Calculated properties

trisilylamine adsorbed on hydroxylated α-Al2O3(0001), with 15.3 bridging OH per nm² (coverage 0.73 per nm², intact) was studied in RPBE-D3//r2SCAN+rVV10 (remark: not checked against measurements), where its energy of adsorption, negative when adsorption is favorable equals -0.66 eV.
V_O in a-In-Ga-Zn-O (In:Ga:Zn = 3:1:2) (N = 168 atoms, sample 6, EF − E_CBM = 0, with respect to ½O2) was studied in DFT (r2SCAN) (remark: a learned potential made the glass; not checked against measurements), where its formation energy of the most favorable site in the +2 charge state equals 1.60 eV.
An F atom (in a molecule with no bond to the surface; bonded to Cl; 2.0 Å above the adsorbate-free surface's top heavy atom) of intact adsorbed ClF3 on bare amorphous InGaZnO4 (coverage 0.86 per nm²) was studied in r2SCAN ΔSCF on r2SCAN+rVV10 geometries (remark: not checked against measurements; one small patch, and a learned potential made the glass; partly dissociated, with a bond stretched by over 18%; at best metastable, as a reacted form is lower; less sure, as electrons probably drifted into a level that the hole pulls down; a charge-transfer final state, so the main line may lie higher), where its F 1s BE relative to that of F bound to Cl in ClF3 vapor (1.61 Å from the adjacent heavy atom) equals -4.08 eV and its final-state (screening) part of the F 1s shift (relative to F bonded to Cl in gaseous ClF3, 1.61 Å from its heavy neighbour) equals -2.62 eV.
Within optB88-vdW//rev-vdW-DF2, Al(C2H5)3F* → Al(C2H5)3* + F* on the Al-terminated RuAl(100) surface (remark: this method puts whole depositions too far uphill) is found to have a ΔE of reaction with adsorbates at infinite separation of 0.19 eV.